Relaxed structures from a DFT study of Si on Al's site at the As core of the 30° Shockley partial in AlAs (F-43m)

They can include metastable forms and reference structures, such as a clean host or a free molecule. Learned potentials proposed many of the starting structures, and made any amorphous part.

The defect in the dipole's cell (Al287As288Si, charge +1), relaxed in r2SCAN:
576
Lattice="21.4726 -19.6914 0.9582 20.3661 19.6914 -0.876 0 0 16.0645" pbc="T T T"
As 12.514 9.42 -0.377
Al 14.852 10.232 -0.254
Al 28.796 10.214 -0.319
As 17.217 6.14 -0.205
As 24.193 6.138 -0.177
Al 19.543 6.951 -0.174
Al 26.506 6.95 -0.233
As 19.516 9.409 -0.187
As 26.48 9.42 -0.237
Al 21.836 10.223 -0.183
As 14.879 12.694 -0.228
Al 17.211 13.511 -0.153
Al 24.15 13.502 -0.178
Al 17.286 3.685 -0.139
Al 24.261 3.677 -0.121
As 21.84 12.682 -0.146
As 17.275 15.971 -0.063
As 24.166 15.959 -0.099
Al 15.239 0.412 0.038
Al 22.072 0.402 0.027
Al 19.605 16.808 -0.041
As 12.988 -0.474 0.128
Al 26.909 -2.864 0.223
Al 13.038 -2.934 0.279
As 29.342 -6.953 0.382
As 31.692 -3.598 0.37
Si 10.74 -6.278 0.47
Al 31.671 -6.082 0.473
As 10.76 -3.932 0.471
As 8.466 -6.996 0.58
Al 6.089 -2.894 0.713
Al 34.047 -2.819 0.827
As 6.152 -0.427 0.852
Al 3.91 0.448 0.959
As 41.28 -0.421 1.066
Al 38.979 0.411 1.13
As 34.212 -0.374 1.226
As 4.239 2.888 1.207
Al 6.6 3.683 1.271
As 6.656 6.143 1.373
Al 34.545 3.746 1.477
As 34.586 6.2 1.514
As 32.238 3.02 1.634
Al 9.001 6.936 1.554
Al 11.348 10.268 1.609
As 11.441 2.813 1.665
As 13.707 6.138 1.708
Al 29.953 6.99 1.656
As 29.934 9.444 1.681
As 9.611 -0.64 1.757
Al 13.765 3.681 1.785
Al 27.723 3.676 1.826
As 20.709 6.135 1.841
As 27.661 6.14 1.769
Al 23.027 6.947 1.831
Al 16.04 6.956 1.789
As 16.024 9.415 1.766
As 22.998 9.406 1.82
Al 18.352 10.23 1.819
Al 25.311 10.216 1.782
As 25.32 12.674 1.802
As 30.08 -0.431 1.918
As 18.459 2.863 1.891
As 25.419 2.857 1.892
Al 20.779 3.678 1.902
As 18.368 12.69 1.856
Al 20.69 13.511 1.872
Al 23.053 16.808 1.938
As 23.255 -0.422 2.037
Al 25.562 0.399 2.003
As 20.739 15.971 1.96
As 16.305 -0.412 2.103
Al 11.792 0.403 2.058
Al 18.612 0.412 2.054
As 18.76 -16.816 2.209
Al 21.074 -15.986 2.17
As 21.143 -13.526 2.248
As 21.079 -3.691 2.18
Al 16.448 -2.864 2.21
Al 23.399 -2.876 2.182
Al 16.529 -12.694 2.308
Al 23.467 -12.707 2.255
As 16.534 -10.236 2.334
As 23.491 -10.246 2.283
Al 18.849 -9.422 2.286
Al 25.82 -9.432 2.325
As 18.821 -6.964 2.27
As 25.811 -6.972 2.296
Al 14.195 -6.148 2.328
Al 21.141 -6.148 2.251
As 14.14 -3.698 2.313
As 28.098 -3.691 2.271
Al 30.422 -2.833 2.306
Al 32.213 0.666 2.302
Al 11.881 -9.475 2.44
As 11.851 -6.985 2.44
Al 28.14 -6.149 2.366
Al 9.544 -3.027 2.427
As 30.497 -10.278 2.468
As 32.841 -6.945 2.513
Al 7.254 -6.189 2.632
Al 35.185 -6.157 2.728
As 7.24 -3.749 2.674
Al 7.503 0.407 2.741
As 35.24 -3.696 2.815
Al 37.593 -2.884 2.911
As 2.843 -0.421 2.975
Al 0.549 0.422 3.034
As 37.819 -0.429 3.115
Al 35.517 0.374 3.215
As 7.824 2.817 3.264
As 35.665 2.859 3.446
Al 33.426 7.004 3.534
Al 10.19 3.593 3.607
As 10.184 6.075 3.59
As 12.515 9.418 3.64
Al 31.143 3.819 3.675
As 31.102 6.257 3.662
Al 12.513 6.943 3.694
Al 28.772 10.234 3.706
As 14.945 2.86 3.833
As 28.887 2.857 3.823
As 17.214 6.136 3.812
As 24.19 6.133 3.837
Al 19.541 6.95 3.843
Al 26.5 6.95 3.782
As 19.518 9.41 3.828
As 26.468 9.41 3.78
Al 14.849 10.236 3.763
Al 21.839 10.226 3.833
As 14.871 12.701 3.79
Al 24.172 13.51 3.834
As 21.947 2.857 3.919
Al 17.28 3.679 3.882
Al 24.256 3.674 3.893
As 21.856 12.688 3.864
Al 17.204 13.513 3.866
As 24.214 15.974 3.914
As 26.688 -0.424 4.045
Al 22.095 0.402 4.034
Al 28.993 0.377 3.963
As 17.258 15.973 3.962
Al 19.586 16.806 3.98
As 19.794 -0.419 4.054
Al 15.089 0.416 4.08
As 22.223 -16.809 4.172
Al 17.601 -15.994 4.231
Al 24.553 -15.98 4.181
As 17.605 -3.694 4.214
As 24.574 -3.698 4.213
Al 19.916 -2.873 4.179
Al 26.898 -2.871 4.246
As 12.749 -0.423 4.195
As 17.668 -13.527 4.302
As 24.627 -13.522 4.266
Al 19.983 -12.706 4.263
Al 26.961 -12.709 4.329
As 20 -10.244 4.293
As 26.997 -10.244 4.346
Al 15.374 -9.428 4.348
Al 22.322 -9.427 4.287
As 15.33 -6.973 4.333
As 22.303 -6.968 4.268
Al 24.631 -6.155 4.291
Al 17.652 -6.149 4.272
Al 12.962 -2.871 4.311
As 13.06 -10.231 4.431
As 29.346 -6.948 4.398
As 31.707 -3.589 4.381
Al 29.332 -9.423 4.451
Al 10.663 -6.128 4.495
Al 31.676 -6.077 4.487
As 10.649 -3.65 4.513
As 8.391 -7 4.616
Al 6.162 -2.892 4.736
Al 34.085 -2.849 4.83
As 6.436 -0.432 4.821
Al 4.091 0.417 4.945
Al 32.283 0.666 4.891
As 41.213 -0.421 5.095
Al 38.916 0.415 5.167
As 4.268 2.872 5.214
As 34.423 -0.44 5.26
Al 6.616 3.676 5.27
As 6.665 6.14 5.376
Al 34.566 3.761 5.475
As 34.587 6.215 5.526
Al 9.006 6.938 5.562
Al 11.348 10.27 5.623
As 11.398 2.794 5.707
As 32.28 3 5.654
As 13.697 6.124 5.729
Al 29.945 7.009 5.687
As 29.933 9.456 5.697
Al 13.743 3.661 5.811
Al 27.713 3.679 5.816
As 27.656 6.142 5.782
Al 16.033 6.949 5.805
Al 23.026 6.943 5.846
As 16.021 9.41 5.779
As 22.991 9.401 5.837
Al 18.351 10.226 5.833
Al 25.302 10.21 5.8
As 25.293 12.666 5.835
As 18.464 2.863 5.905
As 25.411 2.856 5.905
Al 20.782 3.676 5.917
As 20.709 6.133 5.857
As 18.371 12.687 5.866
Al 20.694 13.51 5.881
Al 23.059 16.811 5.939
As 30.277 -0.364 5.96
Al 18.627 0.411 6.037
Al 25.529 0.398 6.034
As 20.745 15.97 5.964
As 16.328 -0.418 6.055
As 23.23 -0.427 6.065
As 18.745 -16.813 6.227
Al 21.063 -15.983 6.188
As 21.074 -3.693 6.202
Al 16.443 -2.87 6.211
Al 23.393 -2.879 6.202
As 21.138 -13.522 6.265
Al 16.53 -12.684 6.323
Al 23.461 -12.699 6.273
As 23.49 -10.239 6.299
Al 18.843 -9.418 6.304
Al 25.821 -9.424 6.343
As 18.808 -6.961 6.287
As 25.818 -6.962 6.313
Al 21.131 -6.15 6.268
As 14.143 -3.709 6.289
As 28.123 -3.669 6.283
Al 30.452 -2.796 6.318
Al 11.657 0.399 6.277
As 16.526 -10.226 6.353
Al 11.886 -9.455 6.448
As 11.881 -7.006 6.43
Al 14.183 -6.163 6.352
Al 28.151 -6.133 6.382
As 30.499 -10.277 6.481
As 32.839 -6.943 6.53
Al 7.227 -6.215 6.649
Al 9.528 -3.003 6.647
As 7.229 -3.771 6.727
Al 35.182 -6.155 6.754
As 35.227 -3.694 6.857
Al 37.577 -2.875 6.939
As 2.871 -0.414 6.92
Al 0.57 0.422 7.002
Al 7.365 0.447 6.963
As 37.766 -0.415 7.175
As 9.539 -0.598 7.258
Al 35.465 0.44 7.304
As 7.781 2.863 7.304
As 35.661 2.903 7.473
Al 10.166 3.616 7.636
As 10.175 6.092 7.61
Al 33.421 7.007 7.555
Al 31.12 3.755 7.665
As 31.11 6.209 7.667
Al 12.51 6.949 7.71
As 12.515 9.422 7.655
Al 28.762 10.23 7.717
As 14.968 2.863 7.845
As 28.853 2.881 7.829
As 17.218 6.144 7.827
Al 26.495 6.939 7.799
As 19.514 9.41 7.845
As 26.462 9.398 7.796
Al 14.853 10.233 7.778
Al 21.833 10.223 7.849
As 14.881 12.696 7.804
Al 29.028 0.43 7.913
As 21.945 2.854 7.938
Al 17.289 3.691 7.894
Al 24.257 3.67 7.912
As 24.184 6.128 7.855
Al 19.543 6.953 7.859
As 21.835 12.682 7.886
Al 17.214 13.512 7.879
Al 24.144 13.5 7.855
As 24.168 15.958 7.933
As 26.726 -0.415 8.032
As 17.276 15.972 7.968
Al 19.606 16.807 7.992
As 19.759 -0.416 8.078
Al 15.242 0.423 8.071
Al 22.07 0.398 8.06
As 22.229 -16.81 8.178
Al 24.559 -15.982 8.184
As 17.589 -3.688 8.232
As 24.582 -3.693 8.226
Al 19.903 -2.87 8.197
As 12.996 -0.455 8.159
Al 17.606 -15.984 8.255
As 17.667 -13.519 8.32
As 24.63 -13.524 8.273
Al 19.983 -12.702 8.282
Al 26.966 -12.718 8.338
As 19.999 -10.24 8.308
Al 22.322 -9.425 8.304
As 22.303 -6.965 8.282
Al 24.631 -6.151 8.305
Al 17.647 -6.145 8.297
Al 13.016 -2.914 8.314
Al 26.908 -2.865 8.255
As 26.997 -10.251 8.359
Al 15.36 -9.422 8.37
As 15.331 -6.963 8.364
As 29.342 -6.952 8.414
As 31.693 -3.597 8.402
As 13.043 -10.225 8.459
Al 29.331 -9.428 8.466
Al 10.739 -6.304 8.5
Al 31.672 -6.082 8.505
As 10.781 -3.894 8.505
As 8.402 -7.018 8.623
Al 6.095 -2.895 8.745
Al 34.047 -2.818 8.859
As 6.148 -0.424 8.884
Al 3.908 0.448 8.991
As 41.28 -0.421 9.098
Al 38.979 0.412 9.161
As 4.236 2.889 9.239
As 34.213 -0.373 9.257
Al 6.595 3.692 9.304
As 6.655 6.15 9.405
Al 34.543 3.755 9.51
As 34.579 6.211 9.548
Al 9.001 6.939 9.587
Al 11.348 10.269 9.641
As 11.442 2.824 9.697
As 32.237 3.021 9.665
As 13.709 6.143 9.741
Al 29.951 6.999 9.686
As 29.935 9.449 9.704
As 9.598 -0.607 9.79
Al 13.766 3.686 9.816
As 27.66 6.138 9.8
Al 16.041 6.959 9.822
As 16.025 9.417 9.799
Al 25.303 10.214 9.81
As 25.298 12.672 9.845
As 18.458 2.863 9.924
As 25.419 2.855 9.924
Al 20.778 3.676 9.935
Al 27.723 3.675 9.858
As 20.707 6.133 9.874
Al 23.024 6.945 9.863
As 22.992 9.403 9.853
Al 18.353 10.231 9.852
As 18.37 12.691 9.89
Al 20.692 13.51 9.908
As 30.08 -0.431 9.951
Al 25.562 0.398 10.035
As 20.739 15.97 9.992
Al 23.054 16.806 9.968
As 16.307 -0.412 10.133
As 23.254 -0.424 10.07
Al 11.788 0.413 10.085
Al 18.612 0.412 10.086
As 18.76 -16.815 10.239
Al 21.074 -15.985 10.202
As 21.078 -3.692 10.212
Al 16.442 -2.866 10.241
Al 23.398 -2.878 10.215
As 21.142 -13.525 10.278
Al 16.524 -12.687 10.342
Al 23.466 -12.706 10.287
As 23.49 -10.246 10.314
Al 18.842 -9.42 10.32
As 18.811 -6.962 10.305
As 25.81 -6.972 10.327
Al 21.134 -6.149 10.284
As 14.141 -3.703 10.339
As 28.098 -3.691 10.303
Al 30.422 -2.833 10.338
Al 32.213 0.667 10.333
As 16.525 -10.229 10.367
Al 25.819 -9.432 10.357
Al 14.178 -6.159 10.386
Al 28.14 -6.149 10.398
Al 9.557 -3.006 10.421
As 30.497 -10.276 10.5
Al 11.886 -9.451 10.498
As 11.877 -7 10.546
As 32.842 -6.944 10.545
Al 7.232 -6.203 10.633
As 7.253 -3.754 10.7
Al 35.186 -6.157 10.76
As 35.241 -3.696 10.847
Al 7.499 0.422 10.769
Al 37.594 -2.884 10.943
As 2.843 -0.422 11.008
As 37.82 -0.429 11.147
Al 0.549 0.421 11.066
Al 35.517 0.374 11.246
As 7.819 2.828 11.297
As 35.665 2.858 11.474
Al 10.188 3.595 11.638
As 10.183 6.077 11.624
Al 33.426 7.004 11.579
Al 31.143 3.818 11.706
As 31.101 6.255 11.691
Al 12.513 6.944 11.727
As 12.515 9.418 11.673
Al 28.771 10.233 11.72
As 17.213 6.135 11.845
Al 26.5 6.95 11.81
As 26.468 9.41 11.808
Al 14.849 10.237 11.796
As 14.871 12.701 11.823
As 14.945 2.86 11.864
As 28.887 2.857 11.856
Al 17.279 3.679 11.914
Al 24.256 3.673 11.925
As 24.19 6.133 11.869
Al 19.54 6.95 11.876
As 19.519 9.41 11.862
Al 21.839 10.226 11.866
As 21.857 12.688 11.905
Al 17.204 13.513 11.899
Al 24.174 13.51 11.875
As 24.215 15.974 11.947
Al 28.993 0.377 11.996
As 21.947 2.856 11.951
As 17.258 15.972 11.994
Al 19.587 16.805 12.012
As 19.794 -0.42 12.086
As 26.688 -0.424 12.077
Al 15.089 0.415 12.107
Al 22.095 0.402 12.066
As 22.223 -16.809 12.204
Al 24.552 -15.98 12.213
As 17.607 -3.695 12.245
As 24.575 -3.698 12.245
Al 19.917 -2.873 12.212
As 12.75 -0.424 12.221
Al 17.601 -15.995 12.262
As 17.668 -13.528 12.332
As 24.627 -13.522 12.298
Al 19.984 -12.706 12.295
As 20 -10.244 12.322
Al 22.323 -9.427 12.319
As 22.304 -6.968 12.298
Al 17.654 -6.15 12.317
Al 24.631 -6.155 12.322
Al 12.962 -2.873 12.325
Al 26.898 -2.871 12.279
Al 26.961 -12.708 12.363
As 26.996 -10.243 12.379
Al 15.374 -9.428 12.39
As 15.332 -6.973 12.387
As 29.346 -6.947 12.43
As 31.707 -3.589 12.413
As 13.059 -10.232 12.486
Al 29.332 -9.423 12.484
Al 10.662 -6.129 12.521
Al 31.676 -6.078 12.519
As 10.647 -3.649 12.527
As 8.389 -7.001 12.627
Al 6.163 -2.892 12.745
As 6.439 -0.432 12.848
Al 34.085 -2.85 12.861
Al 32.283 0.665 12.922
Al 4.093 0.417 12.977
As 41.214 -0.422 13.128
Al 38.917 0.414 13.199
As 4.268 2.871 13.246
As 34.424 -0.441 13.291
Al 6.615 3.676 13.304
As 6.665 6.139 13.411
Al 34.569 3.751 13.507
As 34.594 6.203 13.56
Al 9.005 6.937 13.596
As 11.396 2.785 13.739
As 32.281 2.998 13.685
Al 29.947 6.997 13.716
As 29.93 9.448 13.717
Al 11.347 10.27 13.656
Al 13.741 3.656 13.843
Al 27.713 3.679 13.848
As 13.695 6.12 13.761
As 27.655 6.143 13.813
Al 16.031 6.946 13.838
As 16.02 9.408 13.812
Al 25.309 10.211 13.827
As 18.464 2.863 13.937
As 25.411 2.857 13.938
Al 20.783 3.677 13.95
As 20.711 6.134 13.89
Al 23.029 6.945 13.877
As 22.997 9.404 13.87
Al 18.35 10.225 13.867
As 18.37 12.686 13.901
As 25.316 12.667 13.878
Al 20.692 13.51 13.917
As 30.277 -0.365 13.993
As 20.745 15.971 13.997
Al 23.059 16.813 13.969
As 16.326 -0.419 14.086
As 23.231 -0.426 14.098
Al 18.627 0.411 14.069
Al 25.529 0.399 14.067
Al 21.063 -15.984 14.22
As 21.076 -3.693 14.235
Al 16.45 -2.87 14.241
Al 23.395 -2.878 14.235
As 18.745 -16.815 14.258
As 21.139 -13.524 14.296
Al 23.462 -12.699 14.305
As 23.492 -10.239 14.33
Al 18.851 -9.422 14.337
As 18.821 -6.964 14.321
As 25.82 -6.962 14.344
Al 21.141 -6.149 14.301
As 14.143 -3.709 14.312
As 28.123 -3.669 14.315
Al 11.66 0.388 14.301
Al 16.536 -12.691 14.356
As 16.535 -10.233 14.385
Al 25.822 -9.424 14.376
Al 14.194 -6.154 14.406
Al 28.152 -6.133 14.414
Al 30.452 -2.796 14.351
As 30.498 -10.278 14.514
Al 11.879 -9.477 14.504
As 11.843 -6.991 14.536
As 32.838 -6.944 14.562
Al 7.247 -6.202 14.646
Al 9.515 -3.023 14.639
Al 35.181 -6.156 14.786
As 7.218 -3.767 14.753
As 35.227 -3.694 14.89
Al 37.578 -2.877 14.971
As 2.873 -0.414 14.953
Al 0.571 0.422 15.035
Al 7.372 0.431 14.992
As 37.768 -0.418 15.207
As 9.549 -0.63 15.29
Al 35.466 0.434 15.336
As 7.786 2.849 15.334
As 35.664 2.895 15.505
As 10.175 6.087 15.642
Al 33.427 6.986 15.586
Al 10.167 3.611 15.669
Al 31.121 3.751 15.697
As 31.111 6.206 15.699
Al 12.509 6.946 15.742
Al 29.028 0.429 15.946
As 14.963 2.853 15.877
As 28.853 2.881 15.861
As 21.948 2.858 15.97
As 19.76 -0.414 16.111
As 26.727 -0.414 16.064
As 22.23 -16.81 16.211
Al 24.56 -15.983 16.217
Al 19.907 -2.868 16.229
Al 17.608 -15.989 16.287
As 24.63 -13.524 16.306
Al 19.987 -12.705 16.314
As 20.006 -10.243 16.34
Al 22.327 -9.425 16.337
As 22.31 -6.966 16.315
Al 24.636 -6.15 16.338
Al 17.665 -6.144 16.327
As 17.591 -3.688 16.264
As 24.584 -3.692 16.259
As 17.672 -13.525 16.352
Al 26.966 -12.719 16.372
As 26.997 -10.252 16.393
Al 15.376 -9.434 16.401
As 15.348 -6.973 16.394
As 13.058 -10.242 16.49
Al 29.331 -9.428 16.499
